crystal	space group	case	functional	adsorption energy of Cl in the RPA [eV]
ThCr2Si2-type Co2Si2Sr (001) surface	I4/mmm, No. 139	sites: 1	RPA, on RPBE's structures	-2.36